[LDA] tetragonal lead titanate: average electronic part of the relative permittivity = 7.167 [experiment: electronic permittivity = 6.25]
[PET-OMat-S (machine-learned potential)] KAlMo2O8 (potassium aluminum molybdate) (P-3m1, No. 164), ε_biax = +1.2% in the (0001) plane: cell volume per atom = 16.9 Å³/atom
[PBEsol] Fe3Al (triiron aluminide) (Fm-3m, No. 225): total magnetic moment per atom = 1.49 μ_B/atom [experiment: saturation moment per atom = 1.3 μB]
[PBE] Cd3S2Se (P3m1, No. 156): effective mass of electrons = 0.10 m0
[PBEsol] orthorhombic perovskite strontium zirconate (Pnma, No. 62): effective mass of electrons = 0.67 m0
[RPBE] TaMnCoAl (F-43m, No. 216): cell volume per atom = 13.3 Å³/atom
[revPBE] Ge3Si3N8 (P31c, No. 159) (remark: doubtful: it includes the strain energy of another functional's geometry): ΔH_f = -0.42 eV/atom
[rVV10] TiPt3S4Se4 (P2/m, No. 10): D_calc = 7.127 g cm⁻³, average distance from each atom to its closest neighbor = 2.507 Å, cell length a = 6.258 Å, unit-cell parameter b = 3.657 Å, cell parameter along the c axis = 10.97 Å, β (conventional cell) = 90.69 degrees